Computed values

According to r2SCAN molecular dynamics, the recoil ejection of HfCl from the surface of amorphous HfO2 with 6.7 OH per nm², then with OH replaced by Cl at 0.8 per nm² (outward-normal kick to HfCl (6× Hf-O surface bonds, Hf at −2.19 Å relative to the highest atom), 1.19 nm² cell area, 0 K, one trajectory, 14.72 eV recoil, fragment comprising the kicked atoms and ligands that remained bound to them, less any that dissociated) (remark: may be off, as the trajectory didn't conserve energy well; a learned potential made the glass) has a magnetic moment within the departing fragment's atomic spheres (at 14.8 fs) of 0.00 μB, a magnetic moment within the departing fragment's atomic spheres (at 29.8 fs) of 0.00 μB, a magnetic moment within the departing fragment's atomic spheres (at 47.8 fs) of 0.00 μB, a magnetic moment within the departing fragment's atomic spheres (at 68.8 fs) of 0.00 μB, a magnetic moment within the departing fragment's atomic spheres (at 88.3 fs) of 0.00 μB and a magnetic moment within the departing fragment's atomic spheres (at 116.8 fs) of 0.00 μB.